Th3Hf(CN2)2N4 (space group C2); r²SCAN; magnetic moment 0.00 μB/atom
CsNaAs2 (space group C2221); r2SCAN+rVV10; magnetic moment 0.00 μB/atom
TaNiPt2 (space group I4/mmm); GGA-PBE; magnetic moment 0.00 μB/atom
SrZnSbF (space group P4/nmm, no. 129); HSE; magnetic moment 0.00 μB/atom
lithium rhodanide (space group C2/m, no. 12); r2SCAN+rVV10; magnetic moment 0.00 μB/atom
BaAgSb (space group P63/mmc, no. 194); r²SCAN; magnetic moment 0.00 μB/atom
RbRhH3 (space group Pm-3m, no. 221); r²SCAN; magnetic moment 0.00 μB/atom
LiMoO3(OH)·H2O (space group P21, no. 4); r2SCAN+rVV10; magnetic moment 0.00 μB/atom
Cu7Si3 (space group Im-3m, no. 229); r²SCAN; magnetic moment 0.00 μB/atom
KSrAu2Sb2 (space group P-6m2); r2SCAN+rVV10; magnetic moment 0.00 μB/atom
RbNaBe2(BO3)2 (space group P-3m1, no. 164); HSE; magnetic moment 0.00 μB/atom
willemite-II silicon nitride; GGA-PBEsol; magnetic moment 0.00 μB/atom